Computed values

Task: estimate the HSE06+D3 result for Ag4TeF2 [I4/mmm].
Answer: theoretical band gap 2.53 eV

Task: estimate the DFT-PBEsol result for MoV3O8 [P2/m].
Answer: net moment 0.32 μB per atom

Q: What does PBEsol+DMFT give for Y3TiO [Pm-3m]?
A: The largest lasting moment of a d shell in the paramagnet is 1.001 μB, the largest instantaneous moment of a d shell is 1.879 μB and the mass enhancement of the quasiparticles is 1.483.

Task: estimate the PET-MAD-S 1.6+D3(BJ) (machine-learned potential) result for Zr2TiS3Se3 [R3] (uniaxial strain ∥ [11-20]: -1%).
Answer: volume 22.7 Å³ per atom

Task: estimate the DFT-HSE06 result for AlGaNb2O8 [Cm] (under uniaxial strain of +1% in the [001] direction, other dimensions fixed).
Answer: theoretical band gap 5.02 eV

Q: What does DFT-r2SCAN give for SrPdAl2 [P21/m]?
A: The volume is 22.5 Å³ per atom.

Task: estimate the DFT-PBEsol result for Co6PtNi [C2/m] (uniaxial strain ∥ [100]: -2.4%).
Answer: volume 11.0 Å³ per atom

Q: What does optB88-vdW give for Ge6SnSe8 [R-3] (remark: doubtful: it includes the strain energy of another functional's geometry)?
A: The energy of formation is -0.22 eV per atom.